{"formula": "two hydrogen atoms substituting for one oxygen atom in a low-density amorphous InGaZnO₄ model (5.53 g/cm³)", "xc": "r²SCAN", "remark": "a learned potential made the glass; not checked against measurements", "std. dev. of ΔEr per H over sites, vacancy filled from H₂ gas, charge 0 when empty and 0 when filled, Fermi level at the conduction band minimum [eV]": 0.32, "std. dev. of ΔEr per H over sites, vacancy filled from H₂ gas, charge +2 when empty and 0 when filled, Fermi level at the conduction band minimum [eV]": 0.36}
{"formula": "O vacancy that has trapped two H in amorphous Ga–Zn oxide of composition Ga:Zn = 1:2", "xc": "DD-PBE0", "remark": "a learned potential made the glass; not checked against measurements", "std. dev. of ΔEr per H over sites, vacancy filled from H₂ gas, charge 0 when empty and 0 when filled, Fermi level at the conduction band minimum [eV]": 0.25, "std. dev. of ΔEr per H over sites, vacancy filled from H₂ gas, charge +2 when empty and 0 when filled, Fermi level at the conduction band minimum [eV]": 0.34}
{"formula": "an O vacancy holding one H in amorphous In-Sn-Zn oxide (In:Sn:Zn = 3:1:2)", "xc": "HSE06", "remark": "a learned potential made the glass; not checked against measurements", "std. dev. of ΔEr per H over sites, vacancy filled from H₂ gas, charge 0 when empty and +1 when filled, Fermi level at the conduction band minimum [eV]": 0.38, "std. dev. of ΔEr per H over sites, vacancy filled from H₂ gas, charge +2 when empty and +1 when filled, Fermi level at the conduction band minimum [eV]": 0.40}
{"formula": "O vacancy that has trapped two H in amorphous In–Zn oxide of composition In:Zn = 1:1", "xc": "r²SCAN", "remark": "a learned potential made the glass; not checked against measurements", "std. dev. of ΔEr per H over sites, vacancy filled from H₂ gas, charge 0 when empty and 0 when filled, Fermi level at the conduction band minimum [eV]": 0.19, "std. dev. of ΔEr per H over sites, vacancy filled from H₂ gas, charge +2 when empty and 0 when filled, Fermi level at the conduction band minimum [eV]": 0.26}
{"formula": "an O vacancy holding two H in amorphous In-Ga-Zn oxide (In:Ga:Zn = 2:1:1)", "xc": "DD-PBE0", "remark": "a learned potential made the glass; not checked against measurements", "std. dev. of ΔEr per H over sites, vacancy filled from H₂ gas, charge 0 when empty and 0 when filled, Fermi level at the conduction band minimum [eV]": 0.18, "std. dev. of ΔEr per H over sites, vacancy filled from H₂ gas, charge +2 when empty and 0 when filled, Fermi level at the conduction band minimum [eV]": 0.28}
{"formula": "an O vacancy holding one H in amorphous Ga2O3", "xc": "r²SCAN", "remark": "a learned potential made the glass; not checked against measurements", "std. dev. of ΔEr per H over sites, vacancy filled from H₂ gas, charge 0 when empty and +1 when filled, Fermi level at the conduction band minimum [eV]": 0.31, "std. dev. of ΔEr per H over sites, vacancy filled from H₂ gas, charge +2 when empty and +1 when filled, Fermi level at the conduction band minimum [eV]": 0.50}